{"formula": "HfZr3H8", "sg": "I4/mmm", "xc": "PET-OMAD-S (machine-learned potential)", "bulk modulus B [GPa]": 137}
{"formula": "HfZrPd2Cu2Al2", "sg": "P-4m2, no. 115", "xc": "rev-vdW-DF2", "calculated E_g [eV]": 0.00}